{"compound": "amorphous GaZnO_x (Ga/Zn = 5/1)", "system": "Ga atom (bonded to 5 O at 1.88 to 2.12 Å), pristine structure from quench run 2", "method": "HSE06 on r2SCAN geometries", "remark": "such values missed their lab check; a learned potential made the glass", "⁷¹Ga quadrupolar coupling constant C_Q [MHz]": 11.4}
{"compound": "amorphous InGaO_x (In/Ga = 3/1)", "system": "Ga atom (bonded to 4 O; 3.16 Å from the defect) at an O vacancy holding one H (charge +1; as H on metal; the missing O was bonded to 3 In and 1 Ga; nearest metals In at 2.1 Å, In at 2.4 Å, In at 2.5 Å, Ga at 3.2 Å and Ga at 3.4 Å)", "method": "HSE06 on r2SCAN geometries", "remark": "such values missed their lab check; a learned potential made the glass; includes a lasting rearrangement of the glass; the sign means little, as η is near 1", "⁷¹Ga quadrupolar coupling constant C_Q [MHz]": -15.4}
{"compound": "amorphous InGaO_x (In/Ga = 1/1)", "system": "Ga atom (neighbours O at 1.85, 1.89, 1.89 and 2.02 Å; H at 1.76 Å; nearest metal In at 2.91 Å; 1.76 Å from the defect) at interstitial H (charge -1; as H on metal; nearest metals Ga at 1.8 Å, In at 2.0 Å, In at 2.7 Å, In at 3.1 Å and In at 3.4 Å)", "method": "r2SCAN", "remark": "such values missed their lab check; a learned potential made the glass; usually not the lowest form at this charge; includes a lasting rearrangement of the glass", "⁷¹Ga quadrupolar coupling constant C_Q [MHz]": -18.9, "asymmetry parameter η of the electric field gradient tensor": 0.32}
{"compound": "amorphous InGaZnO4 generated with a cooling rate of 3 K/ps", "system": "Ga atom (bonded to 4 O; 3.80 Å from the defect) at interstitial H (charge +1; as a hydroxyl; nearest metals Ga at 2.3 Å, Ga at 2.6 Å, In at 2.8 Å, In at 3.1 Å and In at 3.1 Å)", "method": "r2SCAN", "remark": "such values missed their lab check; a learned potential made the glass", "⁷¹Ga quadrupolar coupling constant C_Q [MHz]": 19.5, "asymmetry parameter η of the electric field gradient tensor": 0.85}
{"compound": "amorphous GaZnO_x (Ga/Zn = 2/1)", "system": "Ga atom (bonded to 4 O; 3.38 Å from the defect) at an O vacancy (charge +2; the missing O was bonded to 2 Ga and 2 Zn; nearest metals Ga at 1.8 Å, Zn at 2.3 Å, Zn at 2.6 Å, Ga at 2.6 Å and Zn at 3.0 Å)", "method": "LAK on r2SCAN geometries", "remark": "such values missed their lab check; a learned potential made the glass; includes a lasting rearrangement of the glass", "⁷¹Ga quadrupolar coupling constant C_Q [MHz]": -7.3}
{"compound": "In-Ga-Zn oxide (amorphous, 1:3:2 metal atomic ratio)", "system": "Ga atom (bonded to 4 O; 2.82 Å from the defect) at interstitial H (charge -1; as H on metal; nearest metals Zn at 1.7 Å, In at 1.8 Å, Ga at 2.8 Å, In at 3.2 Å and Zn at 3.2 Å)", "method": "HSE06 on r2SCAN geometries", "remark": "such values missed their lab check; a learned potential made the glass; the structure isn't a minimum in HSE06; usually not the lowest form at this charge; the sign means little, as η is near 1", "⁷¹Ga quadrupolar coupling constant C_Q [MHz]": -10.6}
{"compound": "In-Ga-Zn oxide (amorphous, 1:1:2 metal atomic ratio)", "system": "Ga atom (bonded to 4 O; 2.88 Å from the defect) at interstitial H (charge -1; as H on metal; nearest metals Zn at 1.7 Å, In at 1.9 Å, Ga at 2.9 Å, Zn at 3.4 Å and Zn at 3.5 Å)", "method": "r2SCAN", "remark": "such values missed their lab check; a learned potential made the glass; usually not the lowest form at this charge", "⁷¹Ga quadrupolar coupling constant C_Q [MHz]": -21.3, "asymmetry parameter η of the electric field gradient tensor": 0.46}
{"compound": "In-Ga-Zn oxide (amorphous, 1:3:6 metal atomic ratio)", "system": "Ga atom (bonded to 4 O; 3.82 Å from the defect) at interstitial H (charge +1; as a hydroxyl; nearest metals Zn at 2.4 Å, Zn at 2.5 Å, Zn at 2.5 Å, Zn at 2.6 Å and Ga at 2.8 Å)", "method": "r2SCAN", "remark": "such values missed their lab check; a learned potential made the glass", "⁷¹Ga quadrupolar coupling constant C_Q [MHz]": 13.4, "asymmetry parameter η of the electric field gradient tensor": 0.53}